{"formula": "tetragonal intermetallic Hf8NiCu3", "sg": "P4/mmm", "xc": "r²SCAN", "cell parameter a [Å]": 3.156, "c lattice constant [Å]": 21.98, "ρ_calc [g/cm³]": 12.73, "average distance from each atom to its closest neighbor [Å]": 2.809}